Computed values

[PBE] Bi2SmO4I (P4/mmm, #123): ΔHf = -1.9 eV per atom
[r2SCAN] Al2BaO4 (P6322, #182): mass per unit volume = 4.06 g/cm³, E_coh = 6.26 eV per atom; vs experiment: Al2BaO4 (P63): density 3.99 g/cm³
[r2SCAN] SrLi6ON2 (R3m, #160): mass per unit volume = 2.81 g/cm³, E_hull (compound itself excluded from the hull) = 37 meV/atom, E_coh = 3.30 eV per atom
[r2SCAN] MgFeS2 (P4/mmm): mass per unit volume = 3.59 g/cm³, E_hull (compound itself excluded from the hull) = 103 meV/atom, E_coh = 4.08 eV per atom